[PBEsol with a finer k-mesh on r²SCAN+rVV10 geometries] wurtzite-type Al0.67Sc0.33N(0001) capacitor with Ti-terminated TiN(111) electrodes at zero bias, 8 cation planes thick, ordered alloy with zigzag chains of the rarer cation, rock-salt TiN strained to fit the film, abrupt single-domain model, polarized from bottom to top, with one added N atom in the bottom electrode, one per 55 Å², neutral cell (remark: not checked against measurements; the electrode is strained by up to 5.6%; an electrode reconstructed; the added atom left the layer that it was put in): energy to add one N relative to N2 at 0 K, uncorrected = 5.10 eV
[PBEsol on r²SCAN+rVV10 geometries] wurtzite-phase Al0.67Sc0.33N(0001) layer between two platinum (111) contacts held at the same potential, 8 cation planes thick, ordered alloy with zigzag chains of the rarer cation, fcc Pt strained to fit the film, abrupt single-domain model, polarized from bottom to top, with one added N atom in the bottom electrode, one per 55 Å², neutral cell (remark: not checked against measurements): energy to add one N relative to N2 at 0 K, uncorrected = 0.90 eV